DFT results

A neutral Mg vacancy in MgLaNi2Ga2 [P-3m1] (24-atom cell, from the pure elements) was studied in DFT-HSE06 (remark: doubtful: it includes the strain energy of another functional's geometry), where its ΔE_f equals 2.07 eV.